Computed values

Crystal, Symmetry, Method, ρ_calc [g/cm³], Energy relative to competing phases [meV/atom], Cohesion energy [eV atom⁻¹]
Bi2HgO5, Pbca, r²SCAN, 9.46, 50, 3.28
SrGa2S4, "Cccm, #66", r²SCAN, 3.53, 14, 4.12